First-principles data

monoclinic HfO2 (P2_1/c), C on the O site next to Ta on the Hf site (C_O–Ta_Hf) by PBE0 (remark: C_O–Ta_Hf(+7) may not be converged; the host may rearrange around C_O(+6); C_O(+6) may not be converged) -> pairing energy (positive means attraction) for (C_O-Ta_Hf)^{7+} from C_O^{6+} + Ta_Hf^{+} -2.01 eV